Relaxed structures from a DFT study of Cu on Hf's site in HfZrO4 (P-1)

They can include metastable forms and reference structures, such as a clean host or a free molecule. Learned potentials proposed many of the starting structures, and made any amorphous part.

A periodic cell (CuHf11O48Zr12, net moment 1 μB), relaxed in DD-RSH-CAM with forces of up to 0.28 eV/Å left:
72
Lattice="-6.0065 5.1987 -5.2178 -6.0416 -5.2094 -5.2139 -3.3502 0.0228 10.493" pbc="T T T"
O -8.591 -0.882 -7.088
Zr -10.296 0.248 -6.746
Hf -7.369 -2.385 -6.305
Hf -7.374 2.793 -6.29
O -9.06 1.692 -5.98
O -10.955 -1.26 -5.337
O -6.184 -3.901 -5.077
O -6.238 1.229 -5.093
O -11.35 1.29 -4.999
O -8.138 -1.685 -4.477
O -8.098 3.51 -4.438
Hf -9.838 -2.81 -4.119
Hf -9.761 2.373 -4.091
Zr -6.875 -0.3 -3.687
Zr -12.06 -0.193 -3.648
O -8.576 0.888 -3.35
O -5.352 -1.51 -2.788
O -10.513 -1.328 -2.713
O -5.349 3.809 -2.736
O -5.791 1.285 -2.458
O -10.881 1.361 -2.416
O -5.971 -4.055 -2.277
O -12.824 -0.871 -1.759
O -7.656 -0.948 -1.834
O -2.523 -0.903 -1.837
O -7.697 4.248 -1.834
Zr -14.587 0.149 -1.467
Zr -9.326 0.212 -1.487
Zr -4.219 0.199 -1.5
Hf -6.451 -2.436 -1.081
Hf -6.458 2.823 -1.078
O -3.03 1.694 -0.773
O -8.183 -3.509 -0.691
O -8.146 1.685 -0.713
O -4.913 -1.27 -0.122
O -10.069 -1.241 -0.09
O -10.483 1.316 0.174
O -5.344 1.277 0.154
O -12.387 -1.696 0.823
O -7.251 -1.669 0.78
O -7.22 3.539 0.814
Hf -8.949 -2.777 1.142
Hf -8.895 2.385 1.145
Zr -6.032 -0.234 1.526
Zr -0.849 -0.164 1.543
Zr -11.251 -0.163 1.557
O -12.966 1.006 1.787
O -7.701 0.916 1.886
O -2.576 0.943 1.856
O -7.721 -4.208 1.982
O -9.631 -1.32 2.53
O -4.451 -1.32 2.507
O -9.565 3.89 2.541
O -10.075 -3.856 2.806
O -10.031 1.363 2.784
O -4.897 1.357 2.77
O -6.802 -0.978 3.396
Zr -8.469 0.222 3.741
Zr -3.302 0.263 3.718
Hf -5.448 -2.306 4.158
Hf -5.573 2.831 4.174
O -7.214 -3.496 4.544
O -7.267 1.697 4.484
O -9.09 -1.29 5.134
O -3.988 -1.232 5.138
O -9.148 3.925 5.151
O -4.469 1.306 5.397
O -6.329 -1.654 5.999
Cu -7.97 -2.633 6.188
Hf -8.041 2.379 6.365
Zr -5.17 -0.196 6.781
O -6.843 0.911 7.108

A periodic cell (CuHf11O48Zr12, charge -1, net moment 2 μB), relaxed in DD-RSH-CAM:
72
Lattice="-6.0065 5.1987 -5.2178 -6.0416 -5.2094 -5.2139 -3.3502 0.0228 10.493" pbc="T T T"
O -8.58 -0.884 -7.07
Zr -10.28 0.267 -6.745
Hf -7.353 -2.385 -6.298
Hf -7.351 2.814 -6.289
O -9.047 1.709 -5.971
O -10.955 -1.263 -5.334
O -6.201 -3.901 -5.067
O -6.232 1.244 -5.085
O -11.343 1.293 -5.008
O -8.129 -1.696 -4.458
O -8.086 3.515 -4.431
Hf -9.83 -2.817 -4.126
Hf -9.759 2.378 -4.085
Zr -6.866 -0.3 -3.676
Zr -12.058 -0.208 -3.662
O -8.579 0.891 -3.349
O -5.362 -1.441 -2.729
O -10.498 -1.342 -2.717
O -5.348 3.819 -2.732
O -5.79 1.304 -2.461
O -10.899 1.341 -2.424
O -5.97 -4.033 -2.283
O -12.8 -0.882 -1.777
O -7.674 -0.945 -1.821
O -2.524 -0.9 -1.83
O -7.695 4.256 -1.822
Zr -9.338 0.216 -1.487
Zr -4.233 0.185 -1.511
Zr -14.508 0.239 -1.438
Hf -6.457 -2.423 -1.077
Hf -6.459 2.823 -1.077
O -3.027 1.696 -0.777
O -8.204 -3.498 -0.719
O -8.148 1.686 -0.725
O -10.063 -1.257 -0.094
O -4.91 -1.271 -0.103
O -5.345 1.274 0.148
O -10.473 1.296 0.179
O -12.38 -1.692 0.825
O -7.244 -1.687 0.803
O -7.217 3.518 0.806
Hf -8.95 -2.795 1.138
Hf -8.914 2.394 1.139
Zr -6.033 -0.225 1.538
Zr -0.847 -0.16 1.547
Zr -11.252 -0.158 1.567
O -7.736 -4.268 1.9
O -7.717 0.918 1.874
O -2.59 0.922 1.851
O -12.953 0.98 1.852
O -9.621 -1.316 2.528
O -4.466 -1.336 2.51
O -9.573 3.884 2.536
O -10.057 -3.847 2.806
O -10.037 1.366 2.792
O -4.9 1.355 2.766
O -6.771 -0.888 3.412
Zr -8.472 0.225 3.745
Zr -3.324 0.239 3.725
Hf -5.553 -2.358 4.168
Hf -5.57 2.831 4.168
O -7.265 -3.465 4.476
O -7.275 1.719 4.483
O -9.106 -1.272 5.137
O -4.012 -1.253 5.131
O -9.129 3.953 5.147
O -4.476 1.29 5.398
O -6.329 -1.686 6.013
Cu -7.92 -2.727 6.108
Hf -8.036 2.389 6.364
Zr -5.158 -0.218 6.782
O -6.841 0.906 7.101

A periodic cell (CuHf11O48Zr12, charge -2, net moment 1 μB), relaxed in DD-RSH-CAM with forces of up to 0.11 eV/Å left:
72
Lattice="-6.0065 5.1987 -5.2178 -6.0416 -5.2094 -5.2139 -3.3502 0.0228 10.493" pbc="T T T"
O -8.547 -0.927 -7.022
Zr -10.218 0.206 -6.723
Hf -7.312 -2.42 -6.26
Hf -7.328 2.836 -6.277
O -9.047 1.732 -5.987
O -10.949 -1.27 -5.318
O -6.43 -4.033 -5.212
O -6.242 1.328 -5.06
O -11.353 1.278 -5.043
O -8.137 -1.724 -4.392
O -8.079 3.522 -4.412
Hf -9.831 -2.821 -4.111
Hf -9.792 2.399 -4.094
Zr -12.065 -0.215 -3.66
Zr -6.897 -0.248 -3.708
Cu -4.394 -2.724 -3.563
O -8.602 0.902 -3.374
O -10.486 -1.344 -2.71
O -5.365 -1.276 -2.67
O -5.327 3.876 -2.717
O -5.791 1.372 -2.461
O -5.782 -3.845 -2.432
O -10.908 1.343 -2.445
O -12.797 -0.911 -1.795
O -7.675 -0.902 -1.8
O -2.533 -0.883 -1.805
O -7.639 4.329 -1.792
Zr -9.359 0.228 -1.493
Zr -4.236 0.234 -1.5
Zr -14.502 0.274 -1.441
Hf -6.463 -2.38 -1.064
Hf -6.465 2.838 -1.072
O -8.187 -3.478 -0.771
O -8.17 1.724 -0.76
O -3.077 1.749 -0.781
O -10.042 -1.275 -0.105
O -4.904 -1.263 -0.084
O -10.468 1.264 0.178
O -5.368 1.267 0.154
O -12.336 -1.726 0.835
O -7.219 -1.716 0.825
O -7.204 3.483 0.816
Hf -8.948 -2.818 1.116
Hf -8.928 2.4 1.129
Zr -0.843 -0.139 1.5
Zr -11.173 -0.22 1.59
Zr -6.036 -0.218 1.564
O -7.773 -4.344 1.799
O -7.733 0.901 1.85
O -2.602 0.902 1.844
O -12.825 0.841 1.91
O -9.576 -1.335 2.513
O -4.465 -1.332 2.519
O -9.591 3.861 2.544
O -10.048 -3.826 2.734
O -10.034 1.364 2.805
O -4.912 1.35 2.76
O -6.77 -0.856 3.456
Zr -3.338 0.214 3.727
Zr -8.492 0.24 3.765
Hf -5.669 -2.404 4.229
Hf -5.572 2.828 4.162
O -7.276 -3.524 4.328
O -7.277 1.725 4.491
O -3.994 -1.257 5.145
O -9.285 -1.113 5.091
O -9.086 3.941 5.169
O -4.462 1.271 5.359
O -6.282 -1.728 6.102
Hf -8.026 2.42 6.376
Zr -5.142 -0.221 6.783
O -6.843 0.908 7.1

A periodic cell (CuHf11O48Zr12, charge -1), relaxed in DD-RSH-CAM:
72
Lattice="-6.0065 5.1987 -5.2178 -6.0416 -5.2094 -5.2139 -3.3502 0.0228 10.493" pbc="T T T"
O -8.552 -0.913 -7.053
Zr -10.202 0.18 -6.694
Hf -7.312 -2.426 -6.266
Hf -7.325 2.824 -6.288
O -9.047 1.726 -5.987
O -10.95 -1.272 -5.314
O -6.456 -4.044 -5.219
O -11.358 1.274 -5.056
O -6.241 1.333 -5.066
O -8.144 -1.711 -4.411
O -8.086 3.519 -4.418
Hf -9.832 -2.817 -4.105
Hf -9.8 2.399 -4.092
Zr -12.076 -0.217 -3.659
Zr -6.898 -0.244 -3.744
Cu -4.349 -2.756 -3.385
O -8.608 0.895 -3.39
O -10.482 -1.34 -2.708
O -5.297 -1.314 -2.738
O -5.333 3.901 -2.72
O -5.651 -3.748 -2.479
O -5.784 1.364 -2.467
O -10.916 1.35 -2.442
O -12.805 -0.921 -1.807
O -7.623 -0.877 -1.815
O -2.526 -0.868 -1.789
O -7.632 4.349 -1.794
Zr -9.35 0.23 -1.507
Zr -4.222 0.259 -1.492
Zr -14.512 0.263 -1.443
Hf -6.469 2.837 -1.075
Hf -6.473 -2.358 -1.04
O -8.169 -3.481 -0.78
O -8.181 1.735 -0.77
O -3.08 1.76 -0.784
O -10.031 -1.271 -0.109
O -4.906 -1.256 -0.098
O -10.469 1.253 0.171
O -5.369 1.274 0.16
O -12.341 -1.695 0.829
O -7.217 -1.71 0.827
O -7.222 3.493 0.802
Hf -8.944 -2.829 1.11
Hf -8.931 2.396 1.128
Zr -0.871 -0.167 1.468
Zr -11.137 -0.225 1.568
Zr -6.031 -0.211 1.573
O -7.773 -4.34 1.806
O -12.828 0.912 1.894
O -7.731 0.903 1.854
O -2.597 0.909 1.85
O -9.583 -1.342 2.496
O -4.458 -1.327 2.515
O -9.6 3.852 2.541
O -10.066 -3.845 2.722
O -10.034 1.351 2.797
O -4.91 1.352 2.763
O -6.763 -0.868 3.48
Zr -3.351 0.208 3.727
Zr -8.48 0.24 3.767
Hf -5.695 -2.446 4.236
Hf -5.572 2.833 4.162
O -7.295 -3.542 4.344
O -7.271 1.726 4.5
O -9.298 -1.109 5.07
O -4.093 -1.269 5.171
O -9.094 3.933 5.165
O -4.452 1.27 5.356
O -6.366 -1.838 6.223
Hf -8.022 2.429 6.373
Zr -5.151 -0.214 6.806
O -6.833 0.913 7.098

A periodic cell (CuHf11O48Zr12, charge +3), relaxed in HSE06 with forces of up to 0.18 eV/Å left:
72
Lattice="-6.0065 5.1987 -5.2178 -6.0416 -5.2094 -5.2139 -3.3502 0.0228 10.493" pbc="T T T"
O -8.539 -0.919 -7.022
Zr -10.218 0.138 -6.679
Hf -7.281 -2.487 -6.281
Hf -7.374 2.756 -6.302
O -9.055 1.674 -5.987
O -10.892 -1.312 -5.281
O -6.259 -4.053 -5.208
O -6.247 1.136 -5.127
O -11.353 1.239 -5.028
O -7.947 -1.728 -4.477
O -8.116 3.533 -4.466
Hf -9.75 -2.824 -4.117
Hf -9.785 2.384 -4.112
Zr -11.936 -0.267 -3.649
Zr -6.922 -0.207 -3.6
Cu -4.749 -2.926 -3.483
O -8.584 0.906 -3.334
O -10.426 -1.341 -2.692
O -5.345 3.828 -2.688
O -5.422 -1.41 -2.644
O -10.899 1.349 -2.482
O -5.8 -3.881 -2.369
O -5.779 1.307 -2.443
O -2.571 -1.028 -1.977
O -7.668 4.293 -1.808
O -7.695 -0.906 -1.737
O -12.725 -0.789 -1.693
Zr -4.21 0.179 -1.501
Zr -14.573 0.055 -1.398
Zr -9.358 0.251 -1.448
Hf -6.486 -2.379 -0.959
Hf -6.457 2.83 -1.046
O -2.96 1.66 -0.81
O -8.2 1.761 -0.723
O -8.123 -3.567 -0.59
O -4.887 -1.262 -0.062
O -10.023 -1.212 -0.014
O -10.616 1.343 0.125
O -5.295 1.304 0.148
O -7.272 3.633 0.821
O -12.329 -1.77 0.899
O -7.221 -1.647 0.881
Hf -8.971 -2.663 1.146
Hf -8.964 2.425 1.116
Zr -0.871 -0.231 1.517
Zr -11.225 -0.185 1.592
Zr -5.983 -0.141 1.553
O -12.985 0.848 1.789
O -7.711 0.971 1.833
O -2.529 0.949 1.909
O -7.562 -4.071 2.085
O -4.429 -1.358 2.557
O -9.594 -1.293 2.627
O -9.514 3.925 2.564
O -10.044 -3.877 2.693
O -10.062 1.398 2.724
O -4.859 1.377 2.753
O -7.478 -3.369 3.349
O -6.667 -0.743 3.468
Zr -8.409 0.299 3.691
Zr -3.316 0.252 3.746
Hf -5.595 -2.385 4.003
Hf -5.554 2.833 4.196
O -7.29 1.81 4.451
O -8.628 -1.342 5.168
O -4.311 -1.256 5.246
O -9.122 3.833 5.199
O -4.442 1.35 5.359
O -7.421 -1.981 5.607
Hf -8.026 2.376 6.375
Zr -5.077 -0.05 6.833
O -6.878 0.794 7.028

A periodic cell (CuHf11O48Zr12, charge +1), relaxed in HSE06 with forces of up to 0.16 eV/Å left:
72
Lattice="-6.0065 5.1987 -5.2178 -6.0416 -5.2094 -5.2139 -3.3502 0.0228 10.493" pbc="T T T"
O -8.57 -0.899 -7.074
Zr -10.24 0.158 -6.725
Hf -7.308 -2.422 -6.303
Hf -7.384 2.781 -6.309
O -9.09 1.718 -6.033
O -6.342 -4.043 -5.264
O -10.938 -1.291 -5.323
O -11.375 1.249 -5.052
O -6.281 1.301 -5.101
O -8.143 -1.721 -4.463
O -8.122 3.532 -4.445
Hf -9.82 -2.833 -4.142
Hf -9.803 2.388 -4.112
Zr -6.9 -0.275 -3.767
Zr -11.974 -0.25 -3.656
Cu -4.406 -2.776 -3.434
O -8.608 0.882 -3.41
O -10.491 -1.336 -2.724
O -5.309 -1.319 -2.736
O -5.348 3.893 -2.731
O -5.704 -3.759 -2.483
O -10.899 1.354 -2.459
O -5.807 1.361 -2.479
O -2.544 -0.903 -1.861
O -7.662 -0.941 -1.839
O -12.819 -0.834 -1.767
O -7.652 4.327 -1.834
Zr -14.679 0.096 -1.458
Zr -9.325 0.232 -1.517
Zr -4.248 0.238 -1.509
Hf -6.474 2.844 -1.091
Hf -6.479 -2.366 -1.018
O -8.177 1.74 -0.765
O -3.049 1.711 -0.808
O -8.111 -3.599 -0.612
O -10.041 -1.269 -0.114
O -4.918 -1.267 -0.092
O -10.517 1.278 0.114
O -5.382 1.284 0.133
O -12.351 -1.732 0.837
O -7.274 -1.642 0.81
O -7.275 3.62 0.806
Hf -9.036 -2.726 1.081
Hf -8.943 2.393 1.104
Zr -11.189 -0.198 1.535
Zr -0.884 -0.177 1.47
Zr -6.05 -0.179 1.553
O -12.938 0.858 1.745
O -7.746 0.938 1.835
O -2.559 0.953 1.874
O -7.535 -3.974 2.143
O -9.616 -1.311 2.494
O -4.469 -1.346 2.528
O -9.581 3.883 2.514
O -10.077 -3.885 2.64
O -10.086 1.371 2.746
O -4.905 1.367 2.731
O -7.463 -3.397 3.47
O -6.735 -0.796 3.492
Zr -3.344 0.239 3.717
Zr -8.509 0.242 3.751
Hf -5.584 -2.361 4.119
Hf -5.617 2.823 4.15
O -7.324 1.764 4.458
O -4.106 -1.257 5.13
O -9.262 -1.152 5.056
O -9.138 3.89 5.166
O -4.497 1.292 5.317
O -6.437 -1.895 6.068
Hf -8.054 2.407 6.363
Zr -5.225 -0.226 6.742
O -6.882 0.872 7.043

A periodic cell (CuHf11O48Zr12, charge -3), relaxed in HSE06 with forces of up to 0.11 eV/Å left:
72
Lattice="-6.0065 5.1987 -5.2178 -6.0416 -5.2094 -5.2139 -3.3502 0.0228 10.493" pbc="T T T"
O -8.531 -0.895 -6.992
Zr -10.241 0.252 -6.771
Hf -7.319 -2.412 -6.268
Hf -7.325 2.84 -6.278
O -9.048 1.747 -5.997
O -10.94 -1.256 -5.321
O -6.434 -4.029 -5.216
O -6.253 1.308 -5.076
O -11.354 1.294 -5.038
O -8.123 -1.757 -4.375
O -8.059 3.492 -4.391
Hf -9.835 -2.827 -4.13
Hf -9.778 2.391 -4.091
Zr -6.881 -0.277 -3.685
Zr -12.052 -0.211 -3.672
O -8.602 0.87 -3.391
O -10.48 -1.356 -2.714
O -5.315 3.841 -2.717
O -5.401 -1.279 -2.599
O -10.909 1.332 -2.461
O -5.818 1.361 -2.478
O -5.961 -3.974 -2.337
O -12.78 -0.884 -1.774
O -7.707 -0.919 -1.781
O -2.499 -0.85 -1.78
O -7.655 4.299 -1.79
Zr -9.363 0.218 -1.492
Zr -4.249 0.197 -1.516
Zr -14.499 0.286 -1.441
Hf -6.454 -2.402 -1.075
Hf -6.452 2.833 -1.08
O -8.223 -3.458 -0.786
O -8.167 1.717 -0.775
O -3.094 1.771 -0.816
O -10.046 -1.273 -0.102
O -4.88 -1.272 -0.055
O -5.38 1.255 0.131
O -10.482 1.275 0.164
O -7.214 -1.734 0.834
O -7.175 3.452 0.839
O -12.324 -1.771 0.854
Hf -8.957 -2.808 1.112
Hf -8.93 2.403 1.12
Zr -0.824 -0.131 1.513
Zr -11.214 -0.2 1.591
Zr -6.035 -0.223 1.556
O -7.787 -4.365 1.769
O -7.75 0.88 1.821
O -2.635 0.86 1.804
O -12.893 0.773 1.872
O -9.569 -1.325 2.515
O -4.466 -1.349 2.535
O -9.56 3.863 2.551
O -10.048 -3.806 2.733
O -4.932 1.348 2.744
O -10.054 1.37 2.791
O -6.77 -0.846 3.444
Zr -3.331 0.215 3.719
Zr -8.507 0.228 3.753
Hf -5.637 -2.381 4.209
Hf -5.573 2.823 4.157
O -7.274 -3.486 4.284
O -7.293 1.735 4.456
O -3.895 -1.253 5.129
O -9.253 -1.141 5.104
O -9.066 3.945 5.172
O -4.484 1.272 5.349
O -6.181 -1.664 6.032
Hf -8.035 2.402 6.372
Cu -7.852 -2.665 6.582
Zr -5.122 -0.215 6.776
O -6.865 0.877 7.079

A periodic cell (CuHf11O48Zr12, charge +3), relaxed in DD-RSH-CAM with forces of up to 0.12 eV/Å left:
72
Lattice="-6.0065 5.1987 -5.2178 -6.0416 -5.2094 -5.2139 -3.3502 0.0228 10.493" pbc="T T T"
O -8.553 -0.943 -7.043
Zr -10.212 0.135 -6.68
Hf -7.28 -2.493 -6.278
Hf -7.387 2.748 -6.307
O -9.044 1.65 -5.965
O -10.91 -1.308 -5.291
O -6.254 -4.065 -5.212
O -6.234 1.14 -5.114
O -11.343 1.239 -5.019
O -7.953 -1.709 -4.495
O -8.138 3.556 -4.496
Hf -9.753 -2.822 -4.114
Hf -9.785 2.381 -4.11
Zr -11.951 -0.263 -3.653
Zr -6.92 -0.209 -3.595
Cu -4.746 -2.915 -3.477
O -8.565 0.932 -3.31
O -5.431 -1.416 -2.654
O -10.449 -1.337 -2.705
O -5.364 3.833 -2.699
O -10.891 1.351 -2.471
O -5.768 -3.873 -2.37
O -5.762 1.304 -2.435
O -2.581 -1.046 -2.004
O -7.714 -0.93 -1.762
O -7.691 4.268 -1.833
O -12.751 -0.818 -1.728
Zr -4.204 0.178 -1.501
Zr -9.356 0.253 -1.45
Zr -14.576 0.045 -1.397
Hf -6.486 -2.378 -0.967
Hf -6.463 2.829 -1.049
O -2.945 1.641 -0.783
O -8.183 1.737 -0.698
O -8.108 -3.582 -0.57
O -4.901 -1.264 -0.073
O -10.033 -1.217 -0.022
O -10.596 1.345 0.135
O -5.281 1.302 0.159
O -7.282 3.643 0.799
O -12.347 -1.736 0.87
O -7.237 -1.626 0.851
Hf -8.967 -2.659 1.137
Hf -8.959 2.42 1.122
Zr -0.881 -0.236 1.511
Zr -11.227 -0.185 1.593
Zr -5.99 -0.142 1.553
O -12.962 0.889 1.818
O -7.696 0.993 1.862
O -2.509 0.977 1.931
O -7.555 -4.047 2.103
O -4.445 -1.357 2.551
O -9.601 -1.302 2.622
O -9.529 3.93 2.567
O -10.029 -3.886 2.692
O -10.044 1.392 2.734
O -4.843 1.371 2.76
O -7.466 -3.397 3.369
O -6.684 -0.765 3.441
Zr -8.403 0.296 3.699
Zr -3.309 0.26 3.745
Hf -5.599 -2.379 4.008
Hf -5.561 2.835 4.192
O -7.273 1.782 4.478
O -8.629 -1.352 5.165
O -4.324 -1.243 5.248
O -9.14 3.823 5.185
O -4.431 1.362 5.367
O -7.434 -1.986 5.612
Hf -8.023 2.381 6.372
Zr -5.072 -0.04 6.835
O -6.85 0.836 7.061

A periodic cell (CuHf11O48Zr12, charge +1), relaxed in DD-RSH-CAM:
72
Lattice="-6.0065 5.1987 -5.2178 -6.0416 -5.2094 -5.2139 -3.3502 0.0228 10.493" pbc="T T T"
O -8.585 -0.923 -7.097
Zr -10.231 0.155 -6.721
Hf -7.313 -2.424 -6.307
Hf -7.393 2.77 -6.306
O -9.078 1.693 -6.007
O -6.338 -4.054 -5.269
O -10.953 -1.289 -5.333
O -6.266 1.306 -5.089
O -11.365 1.251 -5.039
O -8.162 -1.7 -4.487
O -8.138 3.551 -4.469
Hf -9.819 -2.833 -4.138
Hf -9.802 2.386 -4.108
Zr -6.905 -0.275 -3.77
Zr -11.986 -0.248 -3.659
Cu -4.401 -2.76 -3.424
O -8.592 0.907 -3.382
O -10.51 -1.333 -2.735
O -5.316 -1.316 -2.748
O -5.361 3.902 -2.741
O -5.667 -3.748 -2.472
O -5.788 1.365 -2.47
O -10.886 1.353 -2.448
O -7.678 -0.964 -1.865
O -2.562 -0.933 -1.884
O -7.673 4.302 -1.857
O -12.844 -0.865 -1.803
Zr -14.685 0.088 -1.467
Zr -9.322 0.234 -1.516
Zr -4.244 0.237 -1.51
Hf -6.478 2.845 -1.093
Hf -6.48 -2.364 -1.022
O -3.034 1.682 -0.777
O -8.161 1.717 -0.742
O -8.098 -3.612 -0.589
O -10.051 -1.277 -0.122
O -4.932 -1.269 -0.104
O -10.505 1.28 0.127
O -5.367 1.286 0.143
O -12.369 -1.701 0.806
O -7.291 -1.619 0.779
O -7.285 3.629 0.784
Hf -9.035 -2.725 1.08
Hf -8.939 2.39 1.107
Zr -11.192 -0.2 1.537
Zr -6.056 -0.181 1.549
Zr -0.89 -0.181 1.467
O -12.901 0.903 1.787
O -7.728 0.962 1.86
O -2.533 0.984 1.904
O -7.523 -3.951 2.161
O -9.627 -1.316 2.484
O -4.482 -1.342 2.52
O -9.603 3.883 2.511
O -10.06 -3.89 2.642
O -4.887 1.361 2.739
O -10.067 1.368 2.755
O -7.447 -3.432 3.495
O -6.752 -0.817 3.463
Zr -3.335 0.244 3.722
Zr -8.506 0.244 3.752
Hf -5.589 -2.356 4.121
Hf -5.621 2.823 4.146
O -7.307 1.739 4.484
O -9.292 -1.138 5.04
O -4.116 -1.253 5.125
O -9.155 3.883 5.15
O -4.486 1.298 5.323
O -6.451 -1.887 6.058
Hf -8.048 2.41 6.362
Zr -5.235 -0.231 6.739
O -6.86 0.901 7.07

A periodic cell (CuHf11O48Zr12, charge -3), relaxed in DD-RSH-CAM with forces of up to 0.17 eV/Å left:
72
Lattice="-6.0065 5.1987 -5.2178 -6.0416 -5.2094 -5.2139 -3.3502 0.0228 10.493" pbc="T T T"
O -8.542 -0.925 -7.008
Zr -10.235 0.242 -6.77
Hf -7.326 -2.418 -6.262
Hf -7.332 2.839 -6.277
O -9.039 1.727 -5.981
O -10.949 -1.265 -5.329
O -6.423 -4.033 -5.214
O -6.244 1.318 -5.066
O -11.346 1.29 -5.028
O -8.133 -1.745 -4.387
O -8.072 3.511 -4.413
Hf -9.832 -2.831 -4.127
Hf -9.779 2.393 -4.093
Zr -6.895 -0.268 -3.687
Zr -12.055 -0.214 -3.672
O -8.592 0.888 -3.374
O -10.497 -1.357 -2.72
O -5.328 3.847 -2.726
O -5.427 -1.249 -2.592
O -10.895 1.327 -2.455
O -5.803 1.369 -2.472
O -5.938 -3.973 -2.332
O -12.796 -0.912 -1.797
O -7.73 -0.939 -1.801
O -2.521 -0.873 -1.804
O -7.659 4.287 -1.808
Zr -9.36 0.219 -1.489
Zr -4.25 0.201 -1.515
Zr -14.488 0.285 -1.437
Hf -6.458 -2.401 -1.079
Hf -6.456 2.833 -1.081
O -8.209 -3.481 -0.767
O -8.157 1.702 -0.759
O -3.08 1.746 -0.786
O -10.055 -1.276 -0.114
O -4.89 -1.278 -0.06
O -5.371 1.255 0.14
O -10.47 1.275 0.178
O -12.334 -1.754 0.83
O -7.228 -1.714 0.805
O -7.186 3.473 0.818
Hf -8.95 -2.807 1.113
Hf -8.927 2.408 1.118
Zr -0.827 -0.13 1.513
Zr -11.211 -0.209 1.592
Zr -6.042 -0.226 1.554
O -7.769 -4.341 1.795
O -7.734 0.903 1.841
O -2.619 0.878 1.827
O -12.87 0.765 1.897
O -9.576 -1.324 2.506
O -4.479 -1.345 2.529
O -9.583 3.863 2.544
O -10.03 -3.808 2.742
O -4.917 1.339 2.754
O -10.039 1.367 2.8
O -6.795 -0.876 3.41
Zr -3.323 0.21 3.724
Zr -8.503 0.23 3.751
Hf -5.637 -2.38 4.207
Hf -5.577 2.82 4.156
O -7.244 -3.522 4.314
O -7.279 1.708 4.478
O -3.895 -1.26 5.12
O -9.283 -1.122 5.091
O -9.077 3.942 5.163
O -4.469 1.275 5.36
O -6.195 -1.609 5.989
Hf -8.032 2.407 6.372
Cu -7.867 -2.651 6.567
Zr -5.127 -0.204 6.781
O -6.847 0.909 7.111
